PaGeSb (space group P4/nmm)
functional: r2SCAN
magnetic moment per atom: 0.00 μB per atom